{"formula": "interstitial Mo atom in a-SiO2 with an OH:Si ratio of 1:6", "case": "charge +1, mean over cells", "xc": "r2SCAN", "remark": "the glass is a bond-switching model; a saddle is unconfirmed", "Bader charge of Mo (at the transition state of migration) [e]": 1.24, "strain energy of the glass (at the transition state of migration) [eV]": 3.57}
{"formula": "zircon-type HfSiO4", "case": "F_O–v_O, charge 0, spin 1/2, about Cs symmetry", "xc": "HSE06", "remark": "this charge is never the stable one", "net spin on all the F atoms [electrons]": 0.06, "net spin on all the Hf atoms [electrons]": 0.26, "net spin on all the O atoms [electrons]": 0.24, "net spin on all the Si atoms [electrons]": 0.44}
{"formula": "In-Ga-Zn oxide (amorphous, 3:2:1 metal atomic ratio)", "case": "In atom (with a share of the trapped electrons; neighbours O at 2.19, 2.25, 2.27 and 2.27 Å; nearest metal In at 2.98 Å; 2.76 Å from the defect) at interstitial H (charge -1; as a hydroxyl; nearest metals Ga at 2.5 Å, Ga at 2.6 Å, Ga at 2.6 Å, In at 2.8 Å and In at 2.8 Å)", "xc": "r2SCAN", "remark": "a learned potential made the glass; it may ionize in a larger cell; metals trap two of the electrons, and in HSE06 such forms are almost never as stable as charge +1; includes a lasting rearrangement of the glass", "gain of s electrons in the atom's sphere (relative to the same atom without the defect)": 0.16}
{"formula": "AlAs", "case": "Si_Al–v_As, in its lowest form at each charge", "xc": "DD-r²SCAN", "remark": "not checked against measurements", "lowest principal value of the elastic dipole (positive if it expands the crystal) (charge -1, Fermi level at the valence band top) [eV]": -24.8, "middle principal value of the elastic dipole (positive if it expands the crystal) (charge -1, Fermi level at the valence band top) [eV]": -11.0, "highest principal value of the elastic dipole (positive if it expands the crystal) (charge -1, Fermi level at the valence band top) [eV]": -3.3}
{"formula": "Si", "case": "Ge_Si–Si_i, net spin 1 μB at charge +1 and 0 μB at charge 0, in a metastable form at charge 0", "xc": "DD-r²SCAN + one-dimensional multiphonon theory with HSE06 coupling", "remark": "one charge is never the lowest (negative U); it has rearranged away from the named sites; one vibration describes it poorly; from an extrapolated curve; such values missed their lab check badly, and real capture can be far faster", "direct multiphonon capture cross-section at 300 K (hole capture at charge 0) [cm²]": 3.4e-15}
{"formula": "WO3 (amorphous)", "case": "one He atom", "xc": "r²SCAN+rVV10", "remark": "not checked against measurements; a learned potential made the glass; its cells are open ones, with large voids; in some cells the top is approximate, as no saddle converged, or the barrier is only a lower bound for its path, or a lower path may be missing", "barrier to permeation (highest point of the easiest path through the glass, relative to the free gas, median over 3 cells) [eV]": -0.01, "barrier to permeation with zero-point energy (highest point of the easiest path through the glass, relative to the free gas, median over 3 cells) [eV]": -0.01}
{"formula": "amorphous indium gallium oxide with an atomic In:Ga ratio of 1:5", "case": "Ga atom (bonded to 5 O; 3.43 Å from the defect) at an O vacancy holding one H (charge +1; as H on metal; the missing O was bonded to 3 Ga; nearest metals Ga at 1.7 Å, Ga at 2.1 Å, Ga at 2.2 Å, Ga at 3.4 Å and Ga at 3.6 Å)", "xc": "r2SCAN", "remark": "such values missed their lab check; a learned potential made the glass; the structure isn't a minimum in HSE06; the sign means little, as η is near 1", "quadrupole coupling C_Q of ⁷¹Ga [MHz]": -18.4, "field-gradient asymmetry η": 0.91}
{"formula": "cubic AlRu", "sg": "Pm-3m", "case": "atomic oxygen adsorbed on the (110) surface, unreconstructed, with the step along [1-11], on the vicinal (5 4 -1) surface with terraces 10.9 Å wide, one O per 10.3 Å of step, with O at the step, bonded to 1 Al of the terrace, 1 Al of the step's foot and 1 Ru of the terrace", "xc": "PBEsol", "remark": "not checked against measurements; on a coarse k-mesh; may be a saddle", "energy above its best site at the step [eV]": 0.71}
{"formula": "CH3CCHCCH2 adsorbate on Al/Cu-terminated θ-phase CuAl2(101)", "xc": "r²SCAN+rVV10//rev-vdW-DF2", "remark": "the same calculation in rev-vdW-DF2 missed its lab check", "formation energy (against CH4(g) and H2(g)) [eV]": 5.66}
{"formula": "single Mn atom adsorbed on clean TiC(100)", "xc": "transition-state theory on rev-vdW-DF2 with r²SCAN+rVV10's prefactor", "remark": "the same calculation in r2SCAN+rVV10 missed its lab check on barriers; functionals disagree on its spin", "rate per path of hopping in the easiest direction (25 °C) [s⁻¹]": 5.8e+08, "rate per path of hopping in the easiest direction (100 °C) [s⁻¹]": 2.6e+09, "rate per path of hopping in the easiest direction (250 °C) [s⁻¹]": 1.5e+10, "rate per path of hopping in the easiest direction (400 °C) [s⁻¹]": 3.8e+10}
{"formula": "zinc-blende ZnS", "sg": "F-43m", "case": "Ge_Zn, with the pure elements as reservoirs", "xc": "HSE06", "remark": "not checked against measurements", "formation energy with Fermi level in mid gap [eV]": 2.90, "most stable charge with Fermi level in mid gap [e]": 1, "formation energy with Fermi level at valence band top (charge +2) [eV]": -0.40, "formation energy with Fermi level at valence band top (charge +1) [eV]": 1.21, "formation energy with Fermi level at valence band top (charge 0) [eV]": 2.92}
{"formula": "(0001)-oriented wurtzite-phase ZnO, surface-hydroxylated to 5.6 bridging OH groups/nm²", "case": "Sn atom (in C2H7OSn; bonded to O and 2 C, and to O of the surface) of the adsorbed product of the step O-SnMe3* + H2O → O-SnMe2(OH)* + CH4 (earlier: SnMe4 binds at O-H and loses Me as CH4), coverage 0.92 per nm²", "xc": "r²SCAN ΔSCF on r²SCAN+rVV10 geometries", "remark": "not checked against measurements; the slab has an unscreened polarization field; the product may have lower forms", "core-level Sn 3d5/2 binding-energy shift (relative to Sn bonded to 4 C in gaseous SnMe4) [eV]": -1.33, "initial-state part of the Sn 3d5/2 shift (relative to Sn bonded to 4 C in gaseous SnMe4) [eV]": -0.31, "final-state (screening) part of the Sn 3d5/2 shift (relative to Sn bonded to 4 C in gaseous SnMe4) [eV]": -1.02}
{"formula": "Ga vacancy near the interface of coherently strained Al0.25Ga0.75N on GaN(0001)", "case": "3.5 Å into the Al0.25Ga0.75N from interface 2, the N face, (000-1), of GaN against Al0.25Ga0.75N, at a site bonded to 4 N", "xc": "HSE06", "remark": "one site in one model; this method missed its lab check", "isotropic N-14 hyperfine coupling of the atom with the most spin (charge state -1) [MHz]": 17.4}
{"formula": "hydrogen interstitial defect in a-In-Zn-O, In/Zn = 1/3", "case": "153-atom sample no. 2", "xc": "HISS + transition-state theory with r²SCAN prefactors", "remark": "a learned potential made the glass; the activation energy is too high, to judge by measurements", "log10 of the defect's diffusivity in cm²/s (charge +1, at 100 °C)": -20.7, "log10 of the defect's diffusivity in cm²/s (charge +1, at 200 °C)": -16.5}
{"formula": "GaN", "case": "Ta_i, net spin 1 μB at charge +4 and 0 μB at charge +3, in a metastable form at charge +3", "xc": "HSE06", "remark": "the same atoms are lower as another defect", "mass-weighted displacement ΔQ between the charge states (+4/+3) [amu^½ Å]": 7.42, "largest displacement of an atom between the charge states (+4/+3) [Å]": 0.41}
{"formula": "antiferrodistortive TiSrO3", "case": "Ru_Ti, charge +1, spin 3/2, about C1 symmetry, nucleus: O with 1 Ru at 1.94 Å, 1 Ti at 2.01 Å and 2 Sr at 2.67 to 2.74 Å, 1.94 Å from the atom with the most spin", "xc": "r²SCAN on HSE06 geometries", "remark": "some of the distortion may be the host's own", "quadrupole coupling eQVzz/h of ¹⁷O [MHz]": -3.91, "net spin on the atom (in its Voronoi cell) [electrons]": 0.134}
{"formula": "SiO2", "case": "primary Si recoil, α-quartz structure, bonded to 4 O, 180-atom cell at 0 K, kicked along [-0.06 -0.94 1 0.29], 48° from pointing at a bonded neighbour, on a line that passes 1.2 Å from the O atom 1.1 Å ahead", "xc": "r²SCAN molecular dynamics", "greatest kinetic energy of any other atom (after a recoil of 11.9 eV) [eV]": 1.4, "greatest kinetic energy of any other atom (after a recoil of 17.2 eV) [eV]": 1.8, "greatest kinetic energy of any other atom (after a recoil of 20.6 eV) [eV]": 2.1, "greatest kinetic energy of any other atom (after a recoil of 24.8 eV) [eV]": 3.4, "greatest kinetic energy of any other atom (after a recoil of 29.7 eV) [eV]": 2.6, "greatest kinetic energy of any other atom (after a recoil of 32.6 eV) [eV]": 3.2}
{"formula": "adsorbed HCl on Mo(321) with preadsorbed Cl at 7.2 atoms/nm²", "case": "1.11 nm² cell", "xc": "RPBE//rev-vdW-DF2", "remark": "the same calculation in rev-vdW-DF2 missed its lab check on clean surfaces", "adsorption energy (negative if bound) [eV]": 0.12}
{"formula": "diamond-cubic Ge", "sg": "Fd-3m", "case": "Si on Ge's site next to Si on Ge's site, at the measured lattice, charge 0, atom: Ge with 1 Si at 2.41 Å and 3 Ge at 2.45 to 2.46 Å, 2.4 Å from the defect", "xc": "PBEsol ΔSCF on r²SCAN geometries", "remark": "such values missed their lab check; one k-point can split like atoms by about 0.3 eV", "core-level Ge 2p binding-energy shift (relative to the perfect crystal) [eV]": 0.00}
{"formula": "GaF3(01-12) at its fivefold site", "case": "ligand transfer F* + SiHCl(CH3)2 → H* + SiFCl(CH3)2, which hands H to a top Ga atom (originally bonded to 5 F), 2.01 nm² cell", "xc": "rev-vdW-DF2//r²SCAN+rVV10", "remark": "r2SCAN+rVV10 missed its lab check on barriers; a lower path may exist; a more strongly bound state lies off this path", "overall barrier (largest rise from any state to a later one, desorption included) [eV]": 0.88}
{"formula": "amorphous indium gallium oxide with an atomic In:Ga ratio of 1:2", "case": "O atom (bonded to 3 In; 3.99 Å from the defect) at interstitial H (charge +1; as a hydroxyl; nearest metals Ga at 2.4 Å, In at 2.8 Å, Ga at 2.8 Å, In at 3.0 Å and Ga at 3.1 Å)", "xc": "HSE06 on r²SCAN geometries", "remark": "such values missed their lab check; a learned potential made the glass", "quadrupole coupling C_Q of ¹⁷O [MHz]": 5.79}
{"formula": "bare Pt(111)", "case": "N atom (in NH2; bonded to 2 H, and to 2 Pt of the surface) of the adsorbed product of the step NH3 → NH2* + H* (NH3 dissociates at a bond to H), coverage 0.94 per nm²", "xc": "PBEsol ΔSCF on r²SCAN+rVV10 geometries", "remark": "not checked against measurements; the program warned about the relaxation's electronic state; the product may have lower forms", "core-level N 1s binding-energy shift (relative to N bonded to 3 H in gaseous NH3, after adding the adsorbate-free surface's work function) [eV]": -1.22}
{"formula": "third transition state (TS3) in the mechanism by which HF breaks the W–O bond of WO2(OH)-OWO2OH (a cluster representing WO3) in water", "case": "6 further explicit waters, etchant at 1 mol/L, a path on which the metal first binds the new group; at this point: W-O breaks", "xc": "ωB97M-V/SMD//B3LYP-D4", "intrinsic atomic orbital charge on the central W [e]": 2.14, "intrinsic atomic orbital charge on the leaving O [e]": -0.80}
{"formula": "In-Ga-Zn oxide (amorphous, 1:4:1 metal atomic ratio)", "case": "Ga atom (with a share of the trapped electrons; neighbours O at 1.88, 1.90, 2.05 and 2.14 Å; nearest metal Ga at 2.44 Å; 3.93 Å from the defect) at an O vacancy holding one H (charge -1; as H on metal; the missing O was bonded to 1 In, 2 Ga and 1 Zn; nearest metals Ga at 1.7 Å, Zn at 2.1 Å, In at 2.3 Å, Ga at 2.6 Å and Ga at 3.4 Å)", "xc": "LAK ΔSCF on r²SCAN geometries", "remark": "not checked against measurements; a learned potential made the glass; metals trap two of the electrons, and in HSE06 such forms are almost never as stable as charge +1; includes a lasting rearrangement of the glass; without the cell's charged background, about 0.2 eV higher per unit of positive charge", "core-level Ga 2p binding-energy shift (relative to its element's mean in the defect-free film) [eV]": -0.45}